Relaxed structures from a DFT study of a 6-layer stack of BN in Ab Bc Ca Ab Ca Bc stacking; sites lettered from the bottom, anions in capitals

They can include metastable forms, forms that only their symmetry keeps from distorting, and reference structures, such as a clean host or a free molecule. Many lattices were held, and may come from another functional.

A free-standing sheet (6 B and 6 N atoms), relaxed in r2SCAN+rVV10:
12
Lattice="2.1632 -1.2489 0 2.1632 1.2489 0 0 0 30" pbc="T T F"
N 0 0 6.829
B 1.442 0 6.831
N 1.442 0 10.107
B 2.884 0 10.107
B 0 0 13.37
N 2.884 0 13.37
N 0 0 16.63
B 1.442 0 16.63
B 0 0 19.893
N 2.884 0 19.893
N 1.442 0 23.171
B 2.884 0 23.169

A free-standing sheet (6 B and 6 N atoms), relaxed in rev-vdW-DF2:
12
Lattice="2.1726 -1.2544 0 2.1726 1.2544 0 0 0 30" pbc="T T F"
N 0 0 6.836
B 1.448 0 6.838
N 1.448 0 10.109
B 2.897 0 10.11
B 0 0 13.371
N 2.897 0 13.37
N 0 0 16.63
B 1.448 0 16.63
B 0 0 19.89
N 2.897 0 19.891
N 1.448 0 23.164
B 2.897 0 23.162

A free-standing sheet (6 B and 6 N atoms), relaxed in optB86b-vdW:
12
Lattice="2.1739 -1.2551 0 2.1739 1.2551 0 0 0 30" pbc="T T F"
N 0 0 6.867
B 1.449 0 6.868
N 1.449 0 10.126
B 2.899 0 10.127
B 0 0 13.376
N 2.899 0 13.375
N 0 0 16.624
B 1.449 0 16.624
B 0 0 19.873
N 2.899 0 19.874
N 1.449 0 23.133
B 2.899 0 23.132

A free-standing sheet (6 B and 6 N atoms), relaxed in LDA:
12
Lattice="2.156 -1.2447 0 2.156 1.2447 0 0 0 30" pbc="T T F"
N 0 0 6.922
B 1.437 0 6.925
N 1.437 0 10.151
B 2.875 0 10.151
B 0 0 13.385
N 2.875 0 13.384
N 0 0 16.616
B 1.437 0 16.616
B 0 0 19.848
N 2.875 0 19.849
N 1.437 0 23.077
B 2.875 0 23.075
